Computed values

r²SCAN+SOC run on rutile SnO2, (101) slab, 5.3 Å film finished: ionization potential = 7.55 eV [measured: SnO2 (P42/mnm): ionisation energy = 8.6 eV]